Calculated properties

r2SCAN predicts that substitutional nitrogen (N_O) near the interface in an amorphous Al2O3-on-InGaZn4O7 stack, both layers amorphous (2.2 Å from interface 1 in a-InGaZn4O7, coordinated by 4 Zn) (remark: one site in one model; the glass itself may hold the carrier; the same calculation in HSE06 missed its lab check) has a trap energy ET − EV for the 0/-1 transition, with respect to the a-InGaZn4O7 valence band of 1.02 eV. TASK gives a regular O atom (as a self-trapping site) near the interface of amorphous HfO2 on amorphous InGaZn4O7 (3.7 Å from interface 1 in a-HfO2, coordinated by 2 Hf) (remark: one site in one model; a metastable level in HSE06; the glass itself may hold the carrier; the same calculation in HSE06 missed its lab check) a trap energy ET − EV for the +2/+1 transition, with respect to the a-InGaZn4O7 valence band of 0.03 eV and a trap energy ET − EV for the +1/0 transition, with respect to the a-InGaZn4O7 valence band of 0.09 eV.